DFT results

r²SCAN run on added K atom in a-Si4O5N2, charge +1, mean over cells' lowest sites (remark: this method missed its lab check; a learned potential made the glass) finished: d_NN of K = 2.71 angstrom
r²SCAN run on added K atom in a-GeO2, charge +1, mean over cells' lowest sites (remark: this method missed its lab check; a learned potential made the glass) finished: d_NN of K = 2.88 angstrom
r²SCAN run on added K atom in a-CaMgSi2O6, charge +1, mean over cells' lowest sites (remark: this method missed its lab check; a learned potential made the glass) finished: d_NN of K = 2.59 angstrom
r²SCAN run on added K atom in a-Al2SiO5, charge +1, mean over cells' lowest sites (remark: this method missed its lab check; a learned potential made the glass) finished: d_NN of K = 2.53 angstrom
r²SCAN run on an extra K atom in amorphous TiO2, charge +1, mean over cells' lowest sites (remark: this method missed its lab check; a learned potential made the glass) finished: d_NN of K = 2.51 angstrom
r²SCAN run on added K atom in a-ZrO2, charge +1, mean over cells' lowest sites (remark: this method missed its lab check; a learned potential made the glass) finished: d_NN of K = 2.43 angstrom